crystal	space group	method	electron effective mass [electron masses]
Hf1 O4 Sn1	Cmmm, No. 65	r²SCAN	0.37
Ag2 Ca2 Ir1 O6	C2/m, No. 12	r²SCAN	9.60
CuAuAl2Se4	I-42m	r²SCAN	0.13
Na3 Pa1 Se4	Cmmm, No. 65	r2SCAN+rVV10	9.40
F4 Li1 Ni1	P21/c, No. 14	r2SCAN+U	6.30
Ba1 Se4 Si1 Sr1	P21/m, No. 11	r2SCAN+rVV10	0.92
C4 Ca3 Cd1 O12	R32, No. 155	r²SCAN	0.87
Br10 N5 P5	P-1, No. 2	r2SCAN+rVV10	3.40